Calculated properties

We ran PET-OMat-S (machine-learned potential) on ScGa3C3 (space group P63/mmc) and found that its bulk modulus is 143 GPa.